Simulation summary

Q: What does MACE-MPA-0 (machine-learned potential) give for Hf<sub>2</sub>In<sub>5</sub> (P4/mbm)?
A: The energy of formation is -0.2 eV/atom.

Q: What does PET-MAD-S 1.6 (machine-learned potential) give for alpha-CTa<sub>2</sub> (P-3m1)?
A: The energy of formation is -0.7 eV/atom.
In the lab, it shows a formation enthalpy of -203 kJ/mol (298 K).

Q: What does AM05 give for Sc2MnRh3 (P-3m1) (remark: doubtful: it includes the strain energy of another functional's geometry)?
A: The energy of formation is -0.7 eV/atom.

Q: What does PBEsol give for ordered Sn<sub>0.25</sub>Ge<sub>0.75</sub> (P2/m)?
A: The energy of formation is 0.1 eV/atom.

Task: estimate the r2SCAN result for ZnHg<sub>4</sub>SeTe<sub>4</sub> (P1).
Answer: energy of formation -0.3 eV/atom

Task: estimate the PET-MAD-S 1.6 (machine-learned potential) result for Ba<sub>3</sub>Ag<sub>3</sub>AuIn<sub>2</sub> (Cm).
Answer: energy of formation -0.5 eV/atom

Task: estimate the PBEsol result for Co<sub>2</sub>Fe (I4/mcm).
Answer: energy of formation 0.3 eV/atom

Task: estimate the LAK result for Rb<sub>2</sub>WClI<sub>3</sub>Br<sub>2</sub> (Cm) (remark: doubtful: it includes the strain energy of another functional's geometry).
Answer: energy of formation -1.2 eV/atom

Q: What does SevenNet-l3i5 (machine-learned potential) give for NaAgF<sub>2</sub> (C2/m)?
A: The energy of formation is -1.9 eV/atom.

Task: estimate the rMS-RPBEl result for W<sub>2</sub>IrRh (I4/mmm) (remark: doubtful: it includes the strain energy of another functional's geometry).
Answer: energy of formation -0.3 eV/atom

Task: estimate the r2SCAN+D3(BJ) result for ordered HfS<sub>1.5</sub>Se<sub>0.5</sub> (P-3m1).
Answer: energy of formation -1.8 eV/atom

Q: What does r2SCAN+D3(BJ) give for BaZnTiSe<sub>4</sub> (P4/nbm)?
A: The energy of formation is -1.5 eV/atom.